Calculated properties

| crystal | space group | system | method | remark | surface energy [J/m²] |
|---|---|---|---|---|---|
| Cs2ZnSi | Cmcm | (010) surface, 15.5 Å film | DFT-r2SCAN | - | 0.38 |
| Ru2RhPt | P4mm | (110) surface, 5.7 Å film | DFT-PBEsol | - | 3.00 |
| Pd3In | #194 | (0001) face, film thickness 20.4 Å | MS-PBEl | doubtful: it includes the strain energy of another functional's geometry | 1.24 |
| La2Zr2O5Te2 | #139 | (101) face, film thickness 8.1 Å | HISS | doubtful: it includes the strain energy of another functional's geometry | 0.78 |
| full-Heusler TiNi2Sn | - | (110) face, film thickness 4.3 Å | DFT-PBEsol | - | 1.61 |
| Ti4Fe | I4/m | (100) surface, 7.1 Å film | PET-OMat-S (machine-learned potential) | - | 1.96 |
| Ba3CaMg | #63 | (010) face, film thickness 12.1 Å | SCAN+rVV10 | doubtful: it includes the strain energy of another functional's geometry | 0.35 |
| PtPd2Ag6 | C2/m | (100) surface, 16.9 Å film | DFT (LDA) | doubtful: it includes the strain energy of another functional's geometry | 1.73 |
| CaMnF6 | #12 | (010) face, film thickness 5.7 Å | SevenNet-l3i5 (machine-learned potential) | - | 0.48 |
| CaIn2 | #194 | (11-20) face, film thickness 4.9 Å | PET-MAD-S 1.6 (machine-learned potential) | - | 0.83 |
| Ni2AuSn4 | #166 | (10-11) face, film thickness 7.2 Å | DFT-r2SCAN | - | 0.79 |
| RhCo8 | #139 | (100) face, film thickness 3.7 Å | DFT-HSE06 | doubtful: it includes the strain energy of another functional's geometry | 2.09 |
| Ti2V2C3 | #12 | (010) face, film thickness 6.0 Å | PET-OMat-S (machine-learned potential) | - | 3.18 |
| YZr5Zn6 | #71 | (001) face, film thickness 14.1 Å | WC | doubtful: it includes the strain energy of another functional's geometry | 2.04 |
| Ba3SiO | Pnma | (001) surface, 3.7 Å film | SG4 | doubtful: it includes the strain energy of another functional's geometry | 0.54 |
| Ag3Cu2Al2 | #160 | (11-20) face, film thickness 7.0 Å | DFT (LDA) | doubtful: it includes the strain energy of another functional's geometry | 1.28 |
| Pd8Cu | #139 | (110) face, film thickness 11.5 Å | DFT (LDA) | doubtful: it includes the strain energy of another functional's geometry | 2.20 |
| ZrCuSn | P63mc | (11-20) surface, 8.8 Å film | DFT-r2SCAN | - | 1.50 |
| SrAuP | #187 | (11-20) face, film thickness 4.3 Å | MS1 | doubtful: it includes the strain energy of another functional's geometry | 0.79 |
| Pt3Cu | #166 | (11-20) face, film thickness 4.1 Å | DFT-PBEsol | - | 2.39 |
| Al2GeTe | #122 | (110) face, film thickness 19.0 Å | DFT-PBEsol | - | 0.66 |
| LiSnAs | #166 | (10-11) face, film thickness 10.8 Å | DFT-HSE06 | doubtful: it includes the strain energy of another functional's geometry | 0.30 |
| CaNi3Sb2 | #12 | (100) face, film thickness 7.1 Å | PET-OMat-S (machine-learned potential) | - | 0.99 |
| ordered Ba0.5Ca0.5Te2 | #125 | (100) face, film thickness 13.8 Å | PET-MAD-S 1.6 (machine-learned potential) | - | 0.42 |